Calculated properties

[SevenNet-l3i5 (machine-learned potential)] PdNiGe (P4/nmm), (001) surface, 6.2 Å film: surface energy per unit area = 1.2 J/m2
[PET-OMat-S (machine-learned potential)] θ-Ga2Cu, (001) face, 11.5 Å film: surface energy per unit area = 0.8 J/m2
[PBE] pyrite-type FeSe2, (001) face, 8.6 Å film (remark: doubtful: it includes the strain energy of another functional's geometry): surface energy per unit area = 1.1 J/m2
[r2SCAN] scheelite-type NaO4I (I41/a, tetragonal), (001) face, 5.7 Å film: surface energy per unit area = 0.2 J/m2